{"compound": "Rb5SbS4Br2", "space_group": "Amm2", "method": "HSE06", "calculated least direct gap [eV]": 3.59, "calculated band gap with spin-orbit coupling [eV]": 3.49, "calculated least direct gap with spin-orbit coupling [eV]": 3.60}
{"compound": "Na2SrThSe4", "space_group": "P2/m", "method": "HSE06", "calculated least direct gap [eV]": 2.72, "calculated band gap with spin-orbit coupling [eV]": 2.61, "calculated least direct gap with spin-orbit coupling [eV]": 2.61}